DFT results

crystal; case; functional; remark; result
Y,Ge-codoped polar orthorhombic (Pca2_1) ZrO2 with Y on 12.5% and Ge on 6.25% of the cation sites and compensating vacancies on 3.12% of the O sites; zero external stress, random alloy modelled by one Zr26Y4Ge2O62 SQS; DFT-LDA; the polar phase is strongly distorted; "mean static permittivity (at fixed strain) 32.6; static permittivity along the long axis a (at fixed strain) 21.5; static permittivity along b (at fixed strain) 27.3; static permittivity along the polar axis c (at fixed strain) 49.1"
perovskite SrTiO3 containing 1 Sr vacancy and 2 interstitial H per 8 formula units; cell relaxed to zero stress, most favorable configuration found, in space group Pm; r²SCAN+rVV10; not checked against measurements; "share of O in the valence band edge 0.98; share of Ti in the conduction band edge 0.94"